crystal & symmetry & case & theory & remark & result & measured \\
\hline
Sb$_2$Se$_2$Te & R$\bar{3}$m & [0001] axis strained by -3%, remaining dimensions unchanged & PET-OMat-S+D3(BJ) (machine-learned potential) & - & energy relative to the unstrained cell 3.134 meV/atom; uniaxial stress, positive in tension -1.299 GPa & - \\
ScYCTe & P$\bar{6}$m2 & using the YScCSe cell parameters & PBEsol & - & phonon-limited resistivity at 300 K 30 μΩ cm & - \\
Ni$_3$Co$_3$Nb$_2$ & C222 & - & r2SCAN & - & mean distance from Ni to its 12 nearest neighbours 2.583 Å & - \\
NiAs-type BaO & P6$_3$/mmc & - & PBEsol+D3(BJ) & - & calculated band gap 2.3 eV & BaO (rocksalt, Fm-3m): band gap = 4.0 eV \\
PbCdF$_6$ & R$\bar{3}$ & under biaxial strain of -1.5% in the (0001) plane & PBEsol & - & volume 16 Å³/atom & - \\
CoCaLiH$_6$ & F$\bar{4}$3m & - & LDA & - & bulk modulus 55 GPa & - \\
VMoB$_4$ & P6/mmm & - & PBEsol & without LO-TO splitting & top optical phonon 888 cm-1 & - \\
NaO$_8$ & F222 & - & PBEsol & - & volume 13 Å³/atom & - \\